* LaMg6Ni6 (space group Immm): r2SCAN wavelength (dip in reflectance) 470 nm, reflectance (dip in reflectance) 49 %
* indium (space group Cmce): r2SCAN wavelength (dip in reflectance) 720 nm, reflectance (dip in reflectance) 64 %
* SrMg$_{6}$Zn$_{2}$ (space group P4/mmm): r2SCAN wavelength (dip in reflectance) 670 nm, reflectance (dip in reflectance) 76 %
* La4CoSnBi (space group Cmcm): r2SCAN wavelength (dip in reflectance) 420 nm, reflectance (dip in reflectance) 41 %